- orthorhombic Sn8AuPd in C222: PBEsol compression modulus 65 GPa
- cubic PbAl3 in Pm-3m: PBEsol compression modulus 57 GPa
- monoclinic ordered Hf0.8Zr0.2C in C2/m: PET-OMAD-S (machine-learned potential) compression modulus 223 GPa
- LiGaS2 in R3m: PET-OMat-S+D3(BJ) (machine-learned potential) compression modulus 45 GPa
- orthorhombic Ni2PtFe3 in Cmmm: SevenNet-0 (machine-learned potential) compression modulus 159 GPa
- In2AlN3 in Cm: PET-OMat-S (machine-learned potential) compression modulus 139 GPa
- face-centered cubic aluminium: EAM (force field) compression modulus 75 GPa; vs measured: bulk modulus 75 GPa (adiabatic)
- tetragonal Bi3Ga4Sb in I4mm: PBE compression modulus 34 GPa
- MgInGaSnN4 in Pm: PBEsol compression modulus 140 GPa
- cubic ordered SnAs0.25P0.75 in Pm-3m: PET-OMAD-S (machine-learned potential) compression modulus 76 GPa
- orthorhombic Ir2MoZrSi2 in Pmn2_1: MACE-MPA-0 (machine-learned potential) compression modulus 228 GPa
- L12 Pt3Pd: r2SCAN compression modulus 253 GPa
- monoclinic ordered Cs0.8Rb0.2F in C2/m: PET-MAD-S 1.6 (machine-learned potential) compression modulus 24 GPa
- rhombohedral Al2CuAg in R3m: PBE compression modulus 96 GPa
- AlInGa2P3As in Pm: r2SCAN compression modulus 80 GPa
- cubic Ru3AlSc4 in Im-3m: r2SCAN compression modulus 134 GPa
- tetragonal MoTaW14 in I-42m: EAM (force field) compression modulus 264 GPa
- orthorhombic ordered W0.5Mo0.5N in Pmm2: PET-OMat-S (machine-learned potential) compression modulus 353 GPa
- tetragonal ordered Zn0.5Hg0.5Te in P-4m2: MACE-MPA-0 (machine-learned potential) compression modulus 38 GPa
- zinc-blende CdSe in F-43m: revPBE+D3(BJ) compression modulus 52 GPa; vs measured: CdSe (P63mc): bulk modulus 54 GPa (polycrystal, 298 K)
- orthorhombic ordered In0.4Al0.6As in Imm2: PET-OMAD-S+D3(BJ) (machine-learned potential) compression modulus 66 GPa
- orthorhombic Na9SbP2 in Immm: PET-MAD-S 1.6 (machine-learned potential) compression modulus 25 GPa
- PbCdSSe in R3m: PET-MAD-S 1.6 (machine-learned potential) compression modulus 38 GPa
- Al5InP2As3Sb in P1: PET-MAD-S 1.6 (machine-learned potential) compression modulus 66 GPa